{"formula": "4H-SiC", "case": "beryllium–germanium defect pair (BeSi–GeSi), 4H polytype, charge -1, spin 1/2, on the hexagonal site of Si and the hexagonal site of Si, about C1 symmetry, nucleus: C with 1 Be at 1.83 Å, 2 Si at 1.84 Å and 1 Ge at 1.94 Å, 3.11 Å from the atom with the most spin", "xc": "r²SCAN on HSE06 geometries", "∫(ρ↑ − ρ↓) dV over the atom's Voronoi cell [electrons]": 0.085}